Calculations on CuAsTe in Pnma with DFT-PBEsol yield a DOS near E_F (about ±0.4 eV) of 0.208 states/eV per atom.
With HISS, we obtain for tetragonal Sc2TiZnN in P4/mmm a DOS near E_F (about ±0.4 eV) of 0.332 states/eV per atom.
Calculations on orthorhombic HfMoSi4C6 in Pmm2 with DFT-HSE06 yield a DOS near E_F (about ±0.4 eV) of 0.124 states/eV per atom.
Calculations on tetragonal Nb2Ni4Al3Ge3 in I4/mmm with r2SCAN+rVV10 yield a DOS near E_F (about ±0.4 eV) of 0.317 states/eV per atom.
With SOGGA, we obtain for Nb4Rh4SbAs3 in P-43m a DOS near E_F (about ±0.4 eV) of 0.963 states/eV per atom.
Calculations on trigonal Zr6CN5 in P-3m1 (on the lattice of Ti6CN5) with DFT-r2SCAN yield a DOS near E_F (about ±0.4 eV) of 0.236 states/eV per atom.
With revTPSS, we obtain for RbAgMg2Sb2 in P4mm a DOS near E_F (about ±0.4 eV) of 0.190 states/eV per atom.
Calculations on monoclinic La6Sb3Se2S in C2/m (+1.5% uniaxial strain along [010]) with DFT-HSE06 yield a DOS near E_F (about ±0.4 eV) of 0.356 states/eV per atom, a strain energy per atom of 3.208 meV/atom and an applied uniaxial stress (σ > 0 for tension) of 2.116 GPa.
With DFT-PBEsol, we obtain for paramontroseite vanadium dioxide a DOS near E_F (about ±0.4 eV) of 0.512 states/eV per atom, a spin polarization ratio near the Fermi energy of 85.88 % and a maximum site-projected spin moment of 0.840 μ_B.
Calculations on cubic PtAlSn in F-43m with DFT-HSE06 (remark: doubtful) yield a DOS near E_F (about ±0.4 eV) of 0.276 states/eV per atom.
With r2SCAN+D3(BJ), we obtain for monoclinic Ta4C2Se2TeS in Cm a DOS near E_F (about ±0.4 eV) of 0.204 states/eV per atom, a highest Gamma-point phonon wavenumber of the calculated cell of 629.8 1/cm and an enthalpy of mixing ΔH_mix from the P3m1 end members Ta2CSeTe and Ta2CSeS of 0.853 meV/atom.
With DFT-HSE06, we obtain for tetragonal Ta4WCr in P4/mmm a DOS near E_F (about ±0.4 eV) of 0.820 states/eV per atom.
Calculations on YZr4O9 in P1 (at 10 GPa) with AM05 yield a DOS near E_F (about ±0.4 eV) of 0.283 states/eV per atom.
Calculations on orthorhombic MnCo3B2 in Fmm2 with r2SCAN+rVV10 yield a DOS near E_F (about ±0.4 eV) of 0.554 states/eV per atom, a spin polarization ratio near the Fermi energy of -19.74 % and a maximum site-projected spin moment of 2.892 μ_B.
With AM05, we obtain for monoclinic Rh3Si2 in C2/m a DOS near E_F (about ±0.4 eV) of 0.253 states/eV per atom.
With optB88-vdW, we obtain for monoclinic Sr3Ca3Pt3Ag2Au in C2 a DOS near E_F (about ±0.4 eV) of 0.413 states/eV per atom.
Calculations on tetragonal ScRh2Ge2 in I4/mmm with TM yield a DOS near E_F (about ±0.4 eV) of 0.480 states/eV per atom.
With r2SCAN+SOC, we obtain for monoclinic Y2InGaSe in Cm a DOS near E_F (about ±0.4 eV) of 0.206 states/eV per atom and an enthalpy of mixing ΔH_mix from the R-3m end members Y2Ga2Se and Y2In2Se of 12.71 meV/atom.
With DFT-HSE06, we obtain for orthorhombic YZnPtGe2 in F222 a DOS near E_F (about ±0.4 eV) of 0.170 states/eV per atom and a highest Gamma-point phonon wavenumber of the calculated cell of 290.8 1/cm.
Calculations on orthorhombic Ni3Au3Pd2 in C222 with PBEsol+SOC yield a DOS near E_F (about ±0.4 eV) of 1.376 states/eV per atom, a maximum site-projected spin moment of 0.661 μ_B and a maximum absolute site-resolved orbital moment m_orb of 0.070 μ_B.
Calculations on Al3N2P in P3m1 with PBEsol+D3(BJ) yield a DOS near E_F (about ±0.4 eV) of 0.075 states/eV per atom.
Calculations on Ag2Sb2O7 in C2/m with HISS yield a DOS near E_F (about ±0.4 eV) of 0.208 states/eV per atom.
Calculations on orthorhombic CrTiTaC3 in Imm2 with HISS yield a DOS near E_F (about ±0.4 eV) of 0.102 states/eV per atom, a spin polarization ratio near the Fermi energy of 8.99 % and a maximum site-projected spin moment of 2.580 μ_B.
Calculations on trigonal Ga2AlN2As in P3m1 with WC yield a DOS near E_F (about ±0.4 eV) of 0.124 states/eV per atom.